DFT results

Compound; System; Method; Remark; Adsorption-induced change in the spin magnetic moment of the ferromagnetic slab [μB per molecule]
clean Co(0001); ordered monolayer of the phosphonic acid C11H25O3P (R-PO(OH)2 → RPO3H* + ½ H2, R = undecyl), 3.81 molecules per nm², 1 per cell; optB88-vdW on rev-vdW-DF2 geometries; "not checked against measurements; uncertain by about 0.2 μB"; 0.0
clean Ni(111); ordered monolayer of the thiol C4H10S (R-SH → RS* + ½ H2, R = butyl), 3.85 molecules per nm², 1 per cell; r²SCAN+rVV10 on rev-vdW-DF2 geometries; "not checked against measurements; uncertain by about 0.2 μB"; -0.3